At the r2SCAN meta-GGA level, V$_{5}$NbC$_{2}$N$_{4}$ [#38] (cell parameters taken from Ta$_{5}$NbC$_{2}$N$_{4}$) shows an electrical resistivity at 300 K of 86 micro-ohm cm.